formula; case; functional; remark; result
O vacancy with added N near the interface of amorphous HfO2 on monolayer WSe2; 2.0 Å from interface 1 on the amorphous HfO2 side; HSE06+D3(BJ); one site in one model; "total spin moment in charge state 0 1 μB; nearest-neighbour distance of the N atom (N–Hf), q = 0 2.161 Å; net atomic charge on the N atom from IAO population analysis, charge state 0 -0.73 e; max. Hirshfeld spin per atom (N, q = 0) 0.75 μB"
CH3CH2CH2CH3/Ru(0001); -; detailed balance with unit sticking on optB88-vdW//rev-vdW-DF2; the same calculation in rev-vdW-DF2 missed its lab check on binding energies; "log10 k_des (s⁻¹) at 200 °C 9.3; log10 k_des (s⁻¹) at 300 °C 10.4; log10 k_des (s⁻¹) at 400 °C 11.1"
the gas-phase dissociative electron attachment e⁻ + CH2NHMe → CH2=NH + CH3⁻; parent molecule: methylaminomethyl radical; PBE0-D3(BJ)//ωB97X-D3(BJ); not checked against measurements; 0 K thermochemical limit for the reaction 1.12 eV
5-atom gold nucleus on the clean TiC(100) surface; unreacted with the surface; PBEsol; the same calculation in r2SCAN+rVV10 missed its lab check; energy of the heaped or upright form less the flat-lying form -0.43 eV